Simulation summary

The (11-20) surface of BaHgO2 [R-3m] (6.3 Å film) was studied in DFT (PBE), where its calculated E_g^dir equals 2.216 eV.

a (112̄0)-oriented trigonal ordered Cd₀.₅Zn₀.₅Te surface [P3m1, no. 156] (4.4 Å thick) was studied in PBE0@PBE, where its calculated E_g^dir equals 3.899 eV.

Within DFT-LDA, a (0001)-oriented α-titanium surface [P6₃/mmc, no. 194] (11.5 Å thick) is found to have an electronic DOS in a window of about ±0.2 eV centered on the Fermi energy of 1.365 states/eV per atom.

Within DFT (PBE), the (111) surface of La3Sn [Pm-3m] (11.7 Å film) is found to have a work function φ of 3.05 eV.